Simulation summary

Q: What does r²SCANh, of the electrons alone, at long wavelengths give for Cs3LuHf2Ge3TeO16 (Cm)?
A: The refractive index is 1.576 and the birefringence is 0.013.